A-type La$_2$O$_3$, oxygen divacancy (VO–VO), charge +1, spin 1/2, on the O site with 6 La at a mean 2.73 Å and the O site with 4 La at a mean 2.39 Å, about Cs symmetry, nucleus: La with 6 O at 2.33 to 2.76 Å, 3.75 Å from the atom with the most spin by DD-PBE0 on HSE06 geometries (remark: hardly checked against measurements for such a metal; the orbital term is left out, and may be large; the isotropic part lacks core polarization) → A$_{iso}$(¹³⁹La) -95.4 MHz, ¹³⁹La dipolar hyperfine term A$_{dip}$ (A∥ = A$_{iso}$ + 2A_dip) -9.35 MHz